Simulation summary

With hybrid DFT (HSE06), we obtain for antisite Mg on the Ga sublattice in MgGa₄O₇ in C2/c (site 8f at 0.12 0.44 0.71) a donor level (0/+1) above Ev of 0.90 eV, a donor level (0/+1) below Ec of 3.60 eV, an acceptor level (−1/0) above Ev of 1.08 eV and an acceptor level (−1/0) below Ec of 3.43 eV.
Calculations on CoCu₃Al₄ in P4/mmm with DFT (r2SCAN) yield an average volume per atom of 12.5 Å^3/atom.
Calculations on a neutral vacancy on the O sublattice in Ba₃MgNb₂O₉ in P3̄m1 (site 3e at 0.5 0 0, O-rich) with DFT (r2SCAN) yield an E_form of 6.52 eV.
Calculations on CdPb₂O₂At₂ in C2/m with hybrid DFT (HSE06) yield a computed monolayer band gap of 2.87 eV.
With DFT (r2SCAN), we obtain for YP₅ in P2₁/m an average volume per atom of 20.5 Å^3/atom.
Calculations on a single Pd ↔ Sn site swap in atokite (Pd₃Sn) (charge: 0) with DFT (r2SCAN) yield a site-exchange energy for two neighboring atoms of 1.60 eV.
With DD-RSH-CAM, we obtain for a Mg atom occupying an Y lattice site in Y₄Zr₃O₁₂ in P1̄ (site 2i at 0.3 0.13 0.61) a double donor level (+1/+2) above Ev of 1.54 eV, a double donor level (+1/+2) below Ec of 5.61 eV, a transition level (−1/+1) above Ev of 1.98 eV and a transition level (−1/+1) below Ec of 5.18 eV.
Calculations on a randomly mixed alloy of Zn₀.₆₂₅Ni₀.₃₇₅WO₄ in P2/c with r²SCAN+U yield an average volume per atom of 10.9 Å^3/atom.
Calculations on Zr₃O(0001) in R32 (outermost layer O, subsurface 3 Zr and, on the other side, outermost layer 3 Zr, subsurface O) with DFT (r2SCAN) yield an avg. surface energy γs of 1.90 J/m2 and a tensile surface stress averaged over both faces and all in-plane directions of 0.6 N/m.
With DFT (r2SCAN), we obtain for GaTaF₆(100) in Fm3̄m (outermost layer F, subsurface GaTaF₄, from the bulk band edges) an ionisation energy of 7.83 eV.
Calculations on the (01-12) surface of Zr2Ru3Sb2 in R3m (ending in Ru over 2 Zr, from the bulk band edges) with hybrid DFT (HSE06) yield an E_vac − E_CBM of 2.47 eV.
Calculations on Cs vacancy in Cs2GeCl6 in Fm-3m (in the growth that favours it most) with r²SCAN+rVV10 with HSE06 band edges yield a midgap formation energy of 1.93 eV.
Calculations on an In atom occupying a Sn lattice site complexed with interstitial H in rutile SnO₂ with hybrid DFT (HSE06) yield a binding energy of the complex (positive if bound) for In_{Sn}⁰ + Hᵢ⁺¹ -> (In_{Sn}–Hᵢ)⁺¹ of 0.35 eV and a binding energy of the complex (positive if bound) for In_{Sn}⁻¹ + Hᵢ⁺¹ -> (In_{Sn}–Hᵢ)⁰ of 0.63 eV.
Calculations on EuCdSn(101̄0) in P6₃mc (outermost layer half a plane of Eu, subsurface CdSn) with DFT (r2SCAN) yield a m_loc of the uppermost Eu sites of 6.93 Bohr magnetons.
Calculations on a vacancy on the S sublattice in wurtzite-kesterite Cu₂ZnSiS₄ (site 2a at 0.62 0.14 0.99, in the growth that favours it most) with r²SCAN with HSE06 band edges yield a defect formation energy at the valence band maximum (q = +2) of 1.06 eV, a defect formation energy at the valence band maximum (q = +1) of 1.99 eV, a defect formation energy at the valence band maximum (q = 0) of 2.03 eV, a defect formation energy at the valence band maximum (q = -1) of 4.04 eV and a defect formation energy at the valence band maximum (q = -2) of 6.41 eV.
With DD-RSH-CAM, we obtain for a Li atom occupying a Mg lattice site in MgAl₂O₄ spinel in Fd3̄m (remark: further charges may be stable) a zero-phonon line for electron capture in charge state 0 of 6.65 eV, an E_rel (e⁻ capture at q = 0) of 1.85 eV, an average phonon energy for electron capture in charge state 0 of 77 meV, a lower bound on the HR factor for electron capture at charge 0 of 24.1, a classical energy barrier to non-radiative electron capture by the defect in charge state 0 of 3.10 eV and a luminescence peak if a centre of charge 0 captures an electron radiatively of 4.79 eV.
Calculations on a Ge atom occupying a Zr lattice site complexed with a Ti atom occupying a Zr lattice site in monoclinic ZrO₂ with PBE0 yield a donor level (0/+1) above Ev of 1.10 eV, a transition level (−2/0) above Ev of 4.10 eV and a triple acceptor level (−3/−2) above Ev of 4.45 eV.
With r²SCAN with HSE06 band edges, we obtain for a vacancy on the Ba sublattice in Ruddlesden–Popper BaLa₂In₂O₇ an emission linewidth at 300 K for electron capture by the -1 charge state of 0.62 eV.
Calculations on Gd₄Zr₃O₁₂(111) in P1̄ (outermost layer O, subsurface O and O) with DFT (r2SCAN) yield a γ_surf of 0.96 J/m2.
Calculations on a Pb atom occupying a Bi lattice site in BiIn₃Te₆ in P2₁/m (in the growth that favours it most) with r²SCAN+rVV10 with HSE06 band edges (remark: further charges may be stable) yield a midgap formation energy of -0.05 eV.
With r²SCAN+rVV10, we obtain for Cs₂PSe₅(001) in P1̄ (outermost layer Se, subsurface Cs) an isotropic part of the surface stress tensor (positive for tension) of 0.3 N/m.
Calculations on antisite Si on the Zn sublattice in clinopyroxene ZnSiO₃ (site 4e at 0 0.77 0.25) with r²SCAN with HSE06 band edges (remark: further charges may be stable) yield a double donor level (+1/+2) above Ev of 4.69 eV, a double donor level (+1/+2) below Ec of 0.86 eV, a donor level (0/+1) above Ev of 4.69 eV and a donor level (0/+1) below Ec of 0.85 eV.
With r²SCAN with HSE06 band edges, we obtain for a vacancy on the O sublattice in Ba₃Si₂B₆O₁₆ in P1̄ (site 2i at 0.37 0.95 0.2, in the growth that favours it most) (remark: further charges may be stable) a midgap formation energy of 1.81 eV.
With hybrid DFT (HSE06), we obtain for the (110) surface of NiSi3P4 in I-42m (ending in Si2P2 over NiSiP2, from the bulk band edges) an ionisation energy of 5.11 eV.